Crystal  System  Method  Remark  Core-level Zn 2p binding-energy shift (relative to its element's mean in the defect-free film) [eV]
a-InGaZnO4 (cooling rate 270 K/ps)  Zn atom (with a share of the trapped electrons; neighbours O at 1.96, 2.10 and 2.49 Å; nearest metal Ga at 2.60 Å; 2.11 Å from the defect) at an O vacancy holding one H (charge -1; as H on metal; the missing O was bonded to 2 In and 2 Zn; nearest metals Zn at 1.8 Å, In at 2.1 Å, Zn at 2.1 Å, In at 2.4 Å and Ga at 3.3 Å)  LAK ΔSCF on r²SCAN geometries  not checked against measurements; a learned potential made the glass; it may ionize in a larger cell; metals trap two of the electrons, and in HSE06 such forms are almost never as stable as charge +1; without the cell's charged background, about 0.2 eV higher per unit of positive charge  0.10